Calculations on a vanadium-for-zirconium substitution in monoclinic ZrO2 (charge 0, spin 1/2, about C1 symmetry, nucleus: Zr with 7 O at 2.04 to 2.29 Å, 3.15 Å from the atom with the most spin) with DD-PBE0 on HSE06 geometries (remark: hardly checked against measurements for such a metal; the isotropic part is numerically unsure by about 3 MHz; the isotropic part lacks core polarization) yield a ⁹¹Zr isotropic hyperfine coupling constant of -16.1 MHz.
With hybrid DFT (HSE06), we obtain for an yttrium-for-hafnium substitution paired with an aluminum-for-hafnium substitution in ordered Hf0.5Zr0.5O2 [Pc, No. 7] (polar orthorhombic phase, Hf and Zr in alternate (001) planes, charge -1, spin 1/2, about C1 symmetry, nucleus: Zr with 7 O at 2.06 to 2.33 Å, 3.62 Å from the atom with the most spin) (remark: this charge is never the stable one; the isotropic part is numerically unsure by about 3 MHz; the isotropic part lacks core polarization) a ⁹¹Zr isotropic hyperfine coupling constant of 2.30 MHz.